DFT results

r2SCAN+rVV10 gives triclinic Hg₃Cd₈FeTe₁₂ (space group #1) a G of 14 GPa and an E-modulus of 37 GPa.

r2SCAN+rVV10 predicts that cubic Hf₃ZrC₄ (space group #221) has a G of 192 GPa and an E-modulus of 456 GPa.

DFT-r2SCAN gives TlBiTe2 (space group R-3m) a G of 19 GPa and an E-modulus of 47 GPa.

DFT-r2SCAN predicts that cubic Zr₃TiAs₄ (space group #221) has a G of 69 GPa and an E-modulus of 173 GPa.

DFT-r2SCAN predicts that monoclinic Lu₁₂Ta₃ReO₂₈ (space group #5) has a G of 90 GPa and an E-modulus of 228 GPa.

DFT-r2SCAN predicts that ZrZnGa2 (space group P4/mmm) has a G of 72 GPa and an E-modulus of 178 GPa.

r2SCAN+rVV10 predicts that Pt3Ge4IrSe4 (space group P1) has a G of 61 GPa and an E-modulus of 160 GPa.

DFT-r2SCAN predicts that hexagonal LaAg₂Al₃ (space group #191) has a G of 52 GPa and an E-modulus of 131 GPa.

DFT-r2SCAN predicts that Mg4Ni (space group P4/nbm) has a G of 14 GPa and an E-modulus of 39 GPa.

DFT-r2SCAN predicts that cubic Sr₃Nb₄O₁₂ (space group #204) has a G of 105 GPa and an E-modulus of 265 GPa.

r2SCAN+rVV10 gives YAgSe2 (space group P212121) a G of 25 GPa and an E-modulus of 66 GPa.

DFT-r2SCAN predicts that La3BiCu2O8 (space group Amm2) has a G of 59 GPa and an E-modulus of 154 GPa.

r2SCAN+U gives monoclinic BaW₂O₆ (space group #12) a G of 32 GPa and an E-modulus of 87 GPa.

DFT-r2SCAN gives orthorhombic Cu₆InGe (space group #25) a G of 46 GPa and an E-modulus of 123 GPa.

r2SCAN+rVV10 predicts that trigonal Mg₂Al₂Se₄S (space group #164) has a G of 23 GPa and an E-modulus of 57 GPa.

r2SCAN+rVV10 gives tetragonal Sr₃Cu₂Sc₂O₅S₂ (space group #139) a G of 52 GPa and an E-modulus of 133 GPa.